Calculated properties

* ordered TaAs0.5P0.5 [Imm2, orthorhombic], (010) surface, 6.8 Å thin film: DFT-PBE vacuum work function 4.73 eV